Computed values

At the r2SCAN+rVV10 level, wurtzite GaN with Sr on 8.33% of the cation sites and Sn on 8.33% of the cation sites (stress-free, one quasi-random Ga40Sr4Sn4N48 cell, lowest unconstrained path found for polarization reversal in 48 formula units) (remark: not checked against measurements) shows a polarization reversal barrier of 92.9 meV per formula unit.